Simulation summary

compound; symmetry; system; functional; specific Sharvin conductance, (111) plane [×10¹⁵ S/m²]
orthorhombic NiPdTe; Pnma; r²SCAN geometry, b < c < a setting; LAK; 0.498